rhombohedral ordered In₀.₂Al₀.₈P [R3m, #160], (11-20) facet, film 7.8 angstroms in thickness
functional: PBE+D3
remark: doubtful: it includes the strain energy of another functional's geometry
surface formation energy: 1.0 J/m2

tetragonal NaYBi [I4/mmm, #139], (100) facet, film 9.0 angstroms in thickness
functional: MACE-MPA-0 (machine-learned potential)
surface formation energy: 0.6 J/m2

Ni [Fm-3m], (001) surface, 6.9 Å film
functional: SevenNet-l3i5 (machine-learned potential)
surface formation energy: 2.3 J/m2
experiment: Ni (Fm-3m): mean surface energy 1.82 J/m²

ThCr2Si2-type LaIr₂Si₂, (100) facet, film 8.3 angstroms in thickness
functional: PBE
surface formation energy: 1.6 J/m2

β-silicon nitride, (0001) facet, film 7.3 angstroms in thickness
functional: non-SCC DFTB (tight binding)
surface formation energy: 1.6 J/m2
experiment: Si3N4 (phase not stated): mean surface energy 1.8 J/m² (clean powder surface)

MnP-type nickel monosilicide [Pnma, #62], (001) facet, film 11.2 angstroms in thickness
functional: r2SCAN
remark: doubtful: it includes the strain energy of another functional's geometry
surface formation energy: 2.0 J/m2

rhombohedral Hf₂CN [R-3m, #166], (11-20) facet, film 9.7 angstroms in thickness
functional: PBE
remark: doubtful: it includes the strain energy of another functional's geometry
surface formation energy: 3.3 J/m2

MnBi [P63/mmc], (11-20) surface, 8.6 Å film
functional: PBE
surface formation energy: 0.7 J/m2

ZrReSi [P-62m], (10-10) surface, 6.0 Å film
functional: r2SCAN
remark: doubtful: it includes the strain energy of another functional's geometry
surface formation energy: 2.9 J/m2

ZnGePAs [R3m], (11-20) surface, 8.0 Å film
functional: PBE
surface formation energy: 0.4 J/m2

rhombohedral ordered Hg₀.₅Zn₀.₅Te [R3m, #160], (11-20) facet, film 4.5 angstroms in thickness
functional: PET-MAD-S 1.6 (machine-learned potential)
surface formation energy: 0.2 J/m2

dhcp silver, (0001) facet, film 7.1 angstroms in thickness
functional: PBEsol
surface formation energy: 1.0 J/m2
experiment: Ag (Fm-3m): mean surface energy 1.12 J/m² (polycrystal)

hexagonal RuIr [P-6m2, #187], (11-20) facet, film 6.8 angstroms in thickness
functional: PBEsol
surface formation energy: 3.7 J/m2

monoclinic FeCoSi₂ [P2₁, #4], (100) facet, film 4.4 angstroms in thickness
functional: LDA
remark: doubtful: it includes the strain energy of another functional's geometry
surface formation energy: 2.8 J/m2

trigonal Hf₂TiC₃ [P-3m1, #164], (10-10) facet, film 5.5 angstroms in thickness
functional: PET-OMat-S (machine-learned potential)
surface formation energy: 3.4 J/m2

monoclinic ordered Mg₀.₂₅Cd₀.₂₅Zn₀.₅Te [Cm, #8], (010) facet, film 11.0 angstroms in thickness
functional: MACE-MPA-0 (machine-learned potential)
surface formation energy: 0.2 J/m2